Computed values

At the GGA-PBEsol level, Mo self-diffusion along the coincidence interface of Mo(110) with Ru(0001) (15:16 coincidence cell, rotation angle 24.7°, Ru strained by 3% and 0.9%) (remark: the same calculation in r2SCAN missed its lab check; an idealized interface) shows a V_Mo migration barrier along [-111] of 1.20 eV and a V_Mo migration barrier along [1-12] of 1.20 eV.